First-principles data

In4Sn (P2_1/m)
functional: r2SCAN+rVV10
net spin moment: 0.00 μB per atom